| formula | symmetry | case | functional | remark | result |
|---|---|---|---|---|---|
| MgZnO2(010) | Pmc21, #26 | 11.2 Å film | CHGNet 0.3.0 (machine-learned potential) | - | surface energy 1.1 J m⁻² |
| lutetia | - | (0001) surface slab, about 12 Å thick, with S for the outermost O | PBE | doubtful | computed E_g 2.3 eV |
| SnSiO4 | Cmmm | neutral Sn vacancy, under -1.5% of biaxial strain in the (010) plane ({110} on the underlying tetragonal axes), 24-atom cell | PBEsol | doubtful | net spin magnetic moment per cell 1.999 μB |
| TiAsI | P3m1, #156 | two-dimensional crystal, 1 layer | rev-vdW-DF2 | - | average nearest-neighbor distance 2.634 Å; thickness between the outermost atoms 3.176 Å; a 3.754 Å |
| TiRuO4 | - | (010) surface slab, about 13 Å thick ({110} on the underlying tetragonal axes), with Se for the outermost O | WC | - | electron work function 4.9 eV |
| Ga3AlPAs3 | Cm | (010) surface, 9.9 Å film | PBEsol | - | CBM depth below vacuum 4.4 eV |
| InGaPAs(11-20) | R3m, #160 | 12.4 Å film | PBE | - | average nearest-neighbor distance 2.444 Å; extent of the slab's atomic coordinates along the surface normal 10.94 Å; minimum atomic pair distance r_min 2.343 Å |
| wurtzite aluminum arsenide(10-10) | P63mc, #186 | 7.0 Å film | SevenNet-l3i5 (machine-learned potential) | - | surface energy 0.6 J m⁻² |
| barium disilicide(11-20) | P6/mmm, #191 | 16.4 Å film | PBEsol | - | average nearest-neighbor distance 2.713 Å; extent of the slab's atomic coordinates along the surface normal 14.79 Å; minimum atomic pair distance r_min 2.349 Å |
| Fe3NiAs8 | P2/m | - | PBE | - | magnetization M 0.1 Bohr magnetons per atom |
| CdZn5Se6 | P3m1, #156 | - | LDA | - | shear modulus (VRH average) 26.85 GPa; aggregate Young's modulus Y (VRH) 71.18 GPa; second-order elastic constant C11 104.2 GPa; second-order elastic constant C12 52.04 GPa; second-order elastic constant C13 42.31 GPa; second-order elastic constant C33 131.1 GPa |
| AgAl6 | R-3, #148 | - | PBE | - | mean density of states in a window of roughly ±0.2 eV centred on E_F 0.351 states/eV per atom |